Simulation summary

Calculations on thermal atomic layer deposition of rhodium on Rh(111) from alternating pulses of Rh(hfac)(CO)2 and O2 (doses: 10 Pa for 2 s then 100 Pa for 10 s, with 5 s purges, hfac: hexafluoroacetylacetonate) with a mean-field microkinetic model on r2SCAN+rVV10//rev-vdW-DF2 (worse than guessing on published processes) (remark: this model missed its lab check; the model has no sink for the precursor's carbon, so any that stays limits growth; no sign that the precursor is stable; the slab's lower magnetic state isn't used) yield an upper edge of the ALD window within the scanned range of 50 to 400 °C of 400 °C.
Calculations on thermal ALD of RhAl on Al/Rh-terminated RhAl(110) using RhF6, Al(CH3)2Cl and H2 in sequence (doses: 10 Pa for 2 s then 100 Pa for 10 s then 100 Pa for 10 s, with 5 s purges) with a mean-field microkinetic model on r2SCAN+rVV10//rev-vdW-DF2 (worse than guessing on published processes) (remark: this model missed its lab check; saturation is unsure, as dense layers rebuild the surface; the window has gaps; a dose's limit may be the assumed depth at some temperatures; near this end, the cycles swing, perhaps falsely, and their mean is taken) yield an upper edge of the ALD window within the scanned range of 50 to 400 °C of 400 °C.